Simulation summary

Ba4Ag2N(010) (#11), 3.8 Å thick layer
functional: DFT-r2SCAN
remark: doubtful: the cells may differ in a second way, such as a distortion that only some of them made, so their differences needn't come from the stated change
work function: 2.3 eV

CsRb3Hg4 (#1)
functional: PET-MAD-S 1.6 (machine-learned potential)
volume: 43 Å³/atom

niobium digermanide (#181)
functional: r²SCAN+SOC
density of states within about 0.2 eV of the Fermi level: 0.382 states/eV per atom

Ag2GaGeTe4 (#82), neutral Ga vacancy defect (Vac_Ga), supercell size: 32 atoms
functional: r²SCAN+SOC
density of states within about 0.4 eV of the Fermi level: 0.273 states/eV per atom